Computed values

When the band of the Mo-C stretch of CH3 bonded to Mo (one mode per cell) at the reacting site after the step O-MoCl4* + AlMe3 → O-MoMeCl3* + AlMe2Cl (earlier: MoCl5 binds at O-H and loses Cl as HCl) on α-cristobalite SiO2(101) surface with 4.9 single silanol groups per nm² (1.6 nm² surface cell) is calculated with PBEsol (remark: the product may have lower forms), the mean length of the stretching bonds is 2.086 Å.